When MoCl5 adsorbed on a full inhibitor layer of aniline (bound by aniline + OH* → C6H6N* + H2O; 2.3 per nm²) on hydroxylated monoclinic ZrO2(-111), with 4.5 bridging OH per nm² (1.33 nm² cell, gas at 10 Pa) is calculated with transition-state theory on HSE06-D3(BJ)//r2SCAN+rVV10 (remark: not checked against measurements; with estimated vibrations), the lg θ_eq for molecular adsorption at 400 °C, with no reactions considered is 0.0.

We ran DFT (r2SCAN) on an O2 molecule at an interstitial site in amorphous InGaZnO with an In:Ga:Zn ratio of 1:1:4 (void-adjacent site, q = 0 geometry: triplet O2, no metal bond on one O, d(O–Zn) = 2.38 Å for the other, E_F = E_CBM, referenced to gas-phase O2) (remark: a learned potential made the glass; not checked against measurements, and a related check on crystals missed; without dispersion; one site in one model) and found that its defect formation energy E^f[X^q] for q = 0 is 0.74 eV, its defect formation energy E^f[X^q] for q = -1 is 0.05 eV and its defect formation energy E^f[X^q] for q = -2 is -0.30 eV.

When the gas-phase ligand exchange Ir(acac)(CO)2 + Al(CH3)2Cl → IrCl(CO)2 + Al(acac)(CH3)2 (acac: acetylacetonate) is calculated with transition-state theory with Eckart tunneling on PBE0-D3(BJ)//ωB97X-D3(BJ) (remark: not checked against measurements; overstated, as the saddle lies below the reactants), the log10 of the bimolecular rate constant in cm³/(molecule·s) at 100 °C (high-pressure limit) is -10.3, the log10 of the bimolecular rate constant in cm³/(molecule·s) at 200 °C (high-pressure limit) is -11.4, the log10 of the bimolecular rate constant in cm³/(molecule·s) at 300 °C (high-pressure limit) is -12.1 and the log10 of the bimolecular rate constant in cm³/(molecule·s) at 400 °C (high-pressure limit) is -12.6.

We ran r2SCAN+rVV10 on Sn_2 on clean GaN(10-10) (most stable structure located, not reacted with the substrate) (remark: this method missed its lab check) and found that its average adatom–adatom binding energy per atom of the cluster, isolated-adatom reference (positive = attractive) is 0.34 eV, its energy to remove one atom from the cluster as an isolated adatom is 0.68 eV and its mean adsorption energy per atom relative to free atoms (positive = exothermic) is 3.18 eV.

When aqueous [Ga(C2HO4)(H2O)5]²⁺ (octahedral, singlet, ligand bound by 1 carboxyl O, protonated at carboxyl O; ligand, in any protonation state: oxalate) is calculated with B3LYP-D4/C-PCM with no outer waters, the highest harmonic vibrational frequency is 3788 cm-1.

When Ca-substituted perovskite SrTiO3 (4 Ca on Sr sites per 8 formula units) ((001)-oriented film, +3% biaxial epitaxial strain, one SQS supercell, Pm symmetry, a_pc ≤ b_pc) is calculated with r2SCAN+rVV10 (remark: not checked against measurements; the perovskite cell's tilts and polarity may come from its cation order; for one orientation of the dopants), the average cation–anion–cation bond angle between linked octahedra is 159.5 degrees.

When the gas-phase dissociative ionization e⁻ + SOF → SF + O⁺ + 2 e⁻ is calculated with r2SCAN-D4//ωB97X-D3(BJ) (remark: not checked against measurements), the thermochemical onset at 0 K is 19.30 eV.

We ran BEEF-vdW on rev-vdW-DF2 geometries on an ordered monolayer of the phosphonic acid C6H7O3P (R-PO(OH)2 → RPO3H* + ½ H2, R = phenyl) on clean tungsten (110) surface (remark: this kind of calculation missed its lab check) and found that its energetically most favorable coverage on a per-molecule basis (out of 3.54, 4.04 and 4.72) is 3.54 molecules/nm².

When the reaction IrH(PF3)4(g) + CH3OH(g) + 7/4 O2(g) → Ir(s) + 4 PF3(g) + CO2(g) + 5/2 H2O(g) is calculated with ωB97M-V with measured sublimation enthalpies (remark: this method missed its lab check), the change in enthalpy on reaction, ΔH, at 298 K is -5.68 eV.

We ran B2GP-PLYP-D3(BJ)//ωB97X-D3(BJ) on the electron-induced loss of a singly charged fluorine cation from gas-phase IrF2Cl leaving neutral IrFCl and 2 free electrons (remark: not checked against measurements) and found that its thermochemical onset at 0 K is 20.64 eV.

We ran LAK on r2SCAN geometries on an O atom (neighbours Ga at 1.83 Å (which has 3 O), In at 2.13 Å (5 O), In at 2.15 Å (6 O); 2.91 Å from the defect) at an O vacancy (charge +1; the missing O was bonded to 2 Ga and 1 Zn; nearest metals Ga at 1.7 Å, Ga at 1.9 Å, Zn at 2.3 Å, Ga at 3.6 Å and In at 3.8 Å) in low-density non-crystalline InGaZnO4 (mass density 4.75 g/cm³) (remark: not checked against measurements; a learned potential made the glass; this form is never the stable one in HSE06) and found that its isotropic ¹⁷O hyperfine constant a_iso is -37.9 MHz, its principal ¹⁷O hyperfine coupling constant of smallest magnitude is -26.0 MHz, its intermediate-magnitude ¹⁷O A-tensor principal component is -26.2 MHz and its principal ¹⁷O HFCC (largest in magnitude) is -61.6 MHz.

When an O atom (bonded to 3 In and 1 Ga; to 2 In and 1 Ga without the defect; 2.83 Å from the defect) at an O vacancy holding one H (charge -1; as H on metal; the missing O was bonded to 2 In and 1 Ga; nearest metals Ga at 2.0 Å, In at 2.7 Å, In at 3.0 Å, In at 3.1 Å and In at 3.4 Å) in amorphous indium gallium zinc oxide with an atomic ratio of In:Ga:Zn = 10:1:1 is calculated with DFT (r2SCAN) (remark: such values missed their lab check; a learned potential made the glass; it may ionize in a larger cell; metals trap two of the electrons, and in HSE06 such forms are almost never as stable as charge +1; includes a lasting rearrangement of the glass), the ¹⁷O quadrupole coupling constant (C_Q) is 2.35 MHz and the electric-field-gradient (EFG) asymmetry η is 0.70.

When SiBr2CH3(ads) → CH3(ads) + SiBr2(ads) on TaSi2(10-12) with Si termination is calculated with harmonic transition-state theory on r2SCAN+rVV10//rev-vdW-DF2 (remark: the same calculation in rev-vdW-DF2 missed its lab check on barriers), the log10(k_1/s⁻¹), forward step, T = 200 °C is 3.8, the log10(k_1/s⁻¹), forward step, T = 300 °C is 5.3, the log10(k_1/s⁻¹), forward step, T = 400 °C is 6.4 and the log10 of the site-normalized backward rate constant in s⁻¹ at unit coverages, 300 °C is 6.1.

When rock salt-type Al0.83Sc0.17N:Gd (2.08% of cations) (zero pressure, one Al39Sc8GdN48 SQS) is calculated with HSE06 on r2SCAN+rVV10 geometries (remark: the same calculation in r2SCAN+rVV10 missed its lab check), the energy above the wurtzite phase is 236.7 meV per formula unit.

We ran rev-vdW-DF2 on H atom adsorbed on Ru(0001) at a C2H5 precoverage of 3.9 nm⁻² (surface cell area 1.02 nm²) (remark: this method missed its lab check on clean surfaces) and found that its E_f [reference species: H2(g)] is -0.48 eV and its E_ads − E_ads(clean surface), positive if weaker is 0.14 eV.

When SiI3N(C(CH3)(NCH3))(CH3)* → SiI2N(C(CH3)(NCH3))(CH3)* + I* on the Ru/Si-terminated (110) surface of CsCl-type RuSi is calculated with harmonic transition-state theory on r2SCAN+rVV10//rev-vdW-DF2 (remark: the same calculation in rev-vdW-DF2 missed its lab check on barriers), the log10 of the site-normalized backward rate constant in s⁻¹ at unit coverages, 300 °C is -9.3 and the log10 of the probability of reaction per surface impingement from the gas at 300 °C is 0.0.

When the gas-phase silylation Ir(MeCp)(cod) + SiH4 → Ir(SiH3)(cod) + MeCpH (MeCpH: 1-methylcyclopentadiene, cod: 1,5-cyclooctadiene) is calculated with transition-state theory with Eckart tunneling on ωB97M-V//ωB97X-D3(BJ) (remark: not checked against measurements; in ωB97M-V at 300 °C it's limited by the products' separation, so only an upper bound), the log10 of the bimolecular rate constant in cm³/(molecule·s) at 100 °C (high-pressure limit) is -35.5, the log10 of the bimolecular rate constant in cm³/(molecule·s) at 200 °C (high-pressure limit) is -29.2, the log10 of the bimolecular rate constant in cm³/(molecule·s) at 300 °C (high-pressure limit) is -25.3 and the log10 of the bimolecular rate constant in cm³/(molecule·s) at 400 °C (high-pressure limit) is -23.2.

When the etch step *AlCl + *O + HF(g) + HF(g) → *AlCl-F + *O-H + HF(g) (HF splitting its H-F bond over AlCl and O, with a second HF as the proton's relay) on chlorinated α-Al2O3(0001), with 5.1 terminal Cl and 5.1 bridging OH per nm² (1.37 nm² cell) is calculated with HSE06-D3(BJ)//r2SCAN+rVV10 (remark: the saddle covers only a later part of the step), the calculated band gap of the thin slab at the transition state, including surface states is 6.57 eV.

We ran r2SCAN ΔSCF on r2SCAN+rVV10 geometries on a Si atom (in C2H6FSi; bonded to F and 2 C, and to Ru of the surface) of reacted SiMe3F (split into C2H6FSi (on Ru) and CH3 (on Ru)) on bare (110) face of RuAl (coverage = 1.00/nm2) (remark: its lab check passed, but had no case like this; other products may be lower) and found that its Si 2p3/2 binding energy (referenced to the Fermi level, calibrated to one measured line) is 100.25 eV.

When the He–Cu pair (neutral atoms, isolated) (lowest potential curve found, separated-atom asymptote set to zero) is calculated with scalar-relativistic LDA (remark: not checked against measurements), the E_int at R = 0.25 Å is 773.9 eV, the E_int at R = 0.3 Å is 497.7 eV, the E_int at R = 0.35 Å is 333.2 eV, the E_int at R = 0.4 Å is 231.3 eV, the E_int at R = 0.45 Å is 165.8 eV and the E_int at R = 0.5 Å is 122.0 eV.

We ran LAK on r2SCAN geometries on an In atom (bonded to 5 O; 2.32 Å from the defect) at an O vacancy (charge +2; the missing O was bonded to 4 In; nearest metals In at 2.0 Å, In at 2.2 Å, In at 2.3 Å, In at 3.0 Å and Ga at 3.2 Å) in amorphous oxide of In and Ga in the atomic ratio 3:1 (remark: such values missed their lab check, which had only other elements; a learned potential made the glass) and found that its ¹¹⁵In quadrupolar coupling constant C_Q is 162 MHz.

We ran CCSD(T)//PBE0-D3(BJ) on the gas-phase reaction Si(NMe2)(OMe)3 → Si(NMe2)(OMe)2 + OMe (remark: not checked against measurements) and found that its reaction enthalpy for bond cleavage at 298 K is 517.5 kJ/mol.

When a Zn substitutional on In in zinc-blende indium antimonide [F-43m] (growth conditions chosen to minimise the dopant's formation energy, chemical potentials of 0 eV (Zn) and -0.29 eV (In) referenced to the elements) is calculated with r2SCAN+rVV10 with HSE06 band edges + a hydrogenic model with r2SCAN's band mass (remark: an unsure finite-size correction; not checked against measurements), the defect formation energy at the valence band maximum (q = 0) is 0.42 eV.

When the band of the skeletal bend at Ti bonded to two F and four O (mixed with the symmetric Ti-F stretch of F bonded to two Ti; motion of the slab's own bonds; 3 modes per cell) on fluorinated rutile TiO2(110), with 5.2 terminal F and 5.2 bridging F per nm² (1.1 nm² cell) is calculated with rev-vdW-DF2 (remark: not checked against measurements; one of several forms of this termination; less sure, as it couples to atoms that were held), the integrated IR absorption intensity per cell, polarised along the surface normal is 61 km/mol.